DFT (PBEsol) predicts that K5AuP2 (R-3m) (remark: doubtful) has a mh* (harmonic average over directions) of 2.198 m₀.
PET-OMat-S (machine-learned potential) gives WTi2SiC4 (#156) a bulk modulus K of 180 GPa.